Computed values

Q: What does r²SCAN give for a single strontium impurity atom in fcc silver (remark: it replaces Ag)?
A: The heat of solution with respect to the pure elemental solute is 0.21 eV, the solution energy referenced to the solute chemical potential at saturation is 1.30 eV, the ΔV is 18.0 Å³ per solute atom and the strongest impurity–vacancy binding energy (vacancy on a neighbouring site) is 0.43 eV.

Task: estimate the r²SCAN result for a single palladium impurity atom in NiCu3 intermetallic (Pm-3m) (remark: it replaces Ni; with a chemical potential of 0.0 eV for the replaced atom).
Answer: heat of solution with respect to the pure elemental solute -0.38 eV